Computed values

At the r2SCAN+rVV10 with HSE06 band edges level, an orthorhombic YGe3 (010)/tetragonal NaMgAs (001) stack (remark: this method failed a lab check: a barrier's change between two metals on one substrate) shows an n-type Schottky barrier of 1.24 eV and a p-type Schottky barrier of 0.520 eV. At the r2SCAN+rVV10 level, hexagonal La (0001)/mullite-type Bi2Al4O9 (010) shows a d_min (film–substrate) of 2.21 Å and an interfacial dipole of 0.875 eV. According to DFT (r2SCAN), Ca2MgP2 (Cmc2_1) has a shear modulus G of 35 GPa and a Young's modulus of 86 GPa. According to hybrid DFT (HSE06), BaSrO2 (R-3m) has a computed energy band gap of 4.0 eV. At the DFT (r2SCAN) level, Ti2C (R-3m) shows a bulk modulus B of 143 GPa. At the r2SCAN+rVV10 level, orthorhombic LaScO3 (001)/cubic InP (110) shows an ideal work of separation (W_sep) of 1.32 J/m², a d_min (film–substrate) of 2.15 Å and an interfacial dipole of -1.58 eV. At the DFT (r2SCAN) level, Ti4Pt3Be5 (Amm2) shows a net spin moment of 0.0 μB/atom. At the r2SCAN+rVV10 with HSE06 band edges level, an orthorhombic V2B3 (010)/hexagonal AlN (10-10) stack (remark: this method failed a lab check: a barrier's change between two metals on one substrate) shows an n-type Schottky barrier of 2.72 eV and a p-type Schottky barrier of 2.93 eV.